Compound; Symmetry; Functional; Result
Ni2CuSi; I4/mmm, No. 139; LDA (VWN); "electronic density of states near the Fermi level (within about 0.2 eV) 0.530 states/eV per atom; avg. Fermi velocity v_F 5.100 10⁵ m/s"
Ba2Sr3Pd; Immm, No. 71; MS0; enthalpy of formation -0.21 eV atom⁻¹